We ran PBE0-D3(BJ) on the gas-phase reaction MnI → Mn + I and found that its Mn-I bond length to the leaving ligand in the reactant is 2.593 angstrom, its total WMBO to the leaving ligand is 0.60, its reciprocal of the compliance constant of the bond that breaks is 124 N/m, its net charge on the dissociating ligand in the undissociated reactant from Bader analysis is -0.62 e and its electronic dissociation energy with fragments kept at their geometries in the reactant is 273 kJ mol⁻¹.